| crystal | space group | method | DOS near EF (about ±0.2 eV) [states/eV per atom] | average electron speed at the Fermi level [10⁵ m/s] | Drude plasma energy ħω_p averaged over directions [eV] | ⟨ρλ⟩ (orientational average) [10⁻¹⁶ Ω m²] |
|---|---|---|---|---|---|---|
| Nb-Pd compound NbPd2 | No. 71 | r2SCAN | 0.589 | 5.709 | 5.997 | 8.491 |